trigonal Ba2CdZnO2Te2 in P3m1 | r²SCAN+rVV10 | formation enthalpy -1.8 eV per atom